Simulation summary

We ran DFT-r2SCAN on B₅Nb₅Ni₂ (131) (No. 63) (spin polarisation off) and found that its surface energy γ is 3.19 J/m2.